MgCd3Se3Te (space group Pmm2), -1% biaxial strain in the (001) plane by HSE06 -> N(E) within ~0.2 eV of E_F 0.037 states/eV per atom
ScSiIO6 (space group P312) by PBEsol (remark: without LO-TO splitting) -> ω_max(Γ) 691 1/cm
RuIn3 (space group P42/mnm), +1.5% biaxial strain in the (110) plane by r²SCAN -> mean atomic volume 23.0 Å³ per atom
monoclinic Cu2Ge2PBi3 (space group C2) by r²SCAN -> N(E) within ~0.2 eV of E_F 0.214 states/eV per atom
tetragonal Zn2SnCdTe4 (space group I-4) by CAM-B3LYP -> calculated smallest direct gap 4.150 eV
U3Os2NiAl3 (space group P-62m) by PBEsol -> magnetic moment per atom 0.46 μB per atom
triclinic Ni12PtFeCo4 (space group P-1), +1% strain applied along the [100] axis by HSE06 -> magnetic moment per atom 1.16 μB per atom
NaCl3 (space group R-3m), -1% uniaxial strain along [1-100] by MS1 (remark: doubtful: the cells may differ in a second way, such as a distortion that only some of them made, so their differences needn't come from the stated change) -> mean atomic volume 29.4 Å³ per atom